Calculated properties

| Crystal | Space group | Case | Functional | Theoretical band gap [eV] |
|---|---|---|---|---|
| layered hexagonal MgMoN2 | - | [0001], [11-20] shear strain component = +4.5% | HSE06 | 1.23 |
| SmBi2O4Br | P4/mmm | - | HSE06 | 0.00 |
| GaAl2BP4 | P3m1 | +1.5% (0001) biaxial strain, out-of-plane dimension fixed | HSE06 | 1.45 |
| Bi2S2BrI | Pmm2 | - | r²SCAN+D3(BJ) | 1.64 |